Task: estimate the HSE06 on r²SCAN geometries result for an O atom (bonded to 3 In; 3.01 Å from the defect) at an O vacancy (charge 0; the missing O was bonded to 2 In and 1 Ga; nearest metals In at 1.5 Å, Ga at 1.9 Å, Zn at 3.0 Å, In at 3.1 Å and Ga at 3.4 Å) in low-density non-crystalline InGaZnO4 (mass density 4.75 g/cm³) (remark: such values missed their lab check; a learned potential made the glass; includes a lasting rearrangement of the glass).
Answer: ¹⁷O QCC (C_Q) 4.73 MHz